DFT results

CdGe2O5 (Pbam, orthorhombic); the study of doping limits (r²SCAN, against HSE06's band edges); p-type doping limit above the VBM: 1.62 eV; n-type Fermi-level pinning position below the conduction band edge: -0.79 eV
YHfTaB6 (P-6m2, hexagonal), (11-21) face; r2SCAN; surface energy σ: 2.56 J/m^2